DFT results

- InGaTe2, sheet, two layers, turned 180°, Te over In: r²SCAN+D3(BJ) (remark: doubtful) electron affinity (EA) 4.2 eV
- Bi2SeTe2, sheet, parallel bilayer, Te-on-Se stacking: revPBE+D3(BJ) (remark: doubtful) electron affinity (EA) 4.9 eV
- InGaSeTe, sheet, bilayer, parallel stacking, Se above a hollow site: PBE+D3(BJ) (remark: doubtful) electron affinity (EA) 4.6 eV
- MoTe2 (molybdenum ditelluride), sheet: DFT-LDA electron affinity (EA) 3.9 eV
- In2TeSe, sheet, two layers, parallel, Se over a hollow: DFT (PBE) (remark: doubtful) electron affinity (EA) 4.2 eV
- InSe (indium monoselenide), sheet, 2L, θ = 180°, Se-over-hollow registry: HSE06@PBE electron affinity (EA) 4.4 eV
- InGaSSe, sheet, bilayer, parallel stacking, Se above a hollow site: RPBE+D3 (remark: doubtful) electron affinity (EA) 5.0 eV
- CdI2, sheet: hybrid DFT (HSE06) electron affinity (EA) 3.7 eV
- PtO2, sheet: vdW-DF-C09 electron affinity (EA) 5.4 eV
- WSSe, sheet, parallel bilayer, Se-on-S stacking: r²SCAN+rVV10 (remark: doubtful) electron affinity (EA) 4.7 eV
- WTe2, sheet, two layers, parallel, Te over Te: DFT (PBEsol) electron affinity (EA) 3.6 eV
- CdCl2 (cadmium chloride), sheet, 180°-twisted bilayer, Cl-on-Cl stacking: PBE+D3(BJ) electron affinity (EA) 4.2 eV
- CaCl2 (calcium chloride), sheet, untwisted bilayer, Cl over a subsurface Cl site of the other layer: r²SCAN+D3(BJ) electron affinity (EA) 2.3 eV
- PbBi2Te4, sheet: r²SCAN+rVV10 electron affinity (EA) 4.3 eV
- BiSbTe3, sheet, 180°-twisted bilayer, Te-on-Sb stacking: PBE+D3(BJ) electron affinity (EA) 4.3 eV
- SnS2 (tin disulfide), sheet, 180°-twisted bilayer, S-on-Sn stacking: PBE+D3(BJ) electron affinity (EA) 5.3 eV
- MoS2, sheet: DFT (PBE) electron affinity (EA) 4.1 eV
- ordered In0.5Ga0.5S, sheet, 180°-twisted bilayer, S-on-S stacking: DFT-LDA (remark: doubtful) electron affinity (EA) 4.6 eV
- WSe2 (tungsten diselenide), sheet, 180°-twisted bilayer, Se-on-Se stacking: HSE06@PBE electron affinity (EA) 3.3 eV
- InTe, sheet, two layers, turned 180°, Te over Te: PBE+D3 electron affinity (EA) 4.0 eV
- SnSb2Te4, sheet, 180°-twisted bilayer, Te-on-Te stacking: rev-vdW-DF2 electron affinity (EA) 4.5 eV
- PtSSe, sheet, parallel bilayer, S-on-Pt stacking: RPBE (remark: doubtful) electron affinity (EA) 4.0 eV
- Bi2S3 (bismuth sulfide), sheet, untwisted bilayer, S over a subsurface S site of the other layer: HSE06@PBE electron affinity (EA) 5.1 eV
- WS2, sheet: SCAN electron affinity (EA) 4.0 eV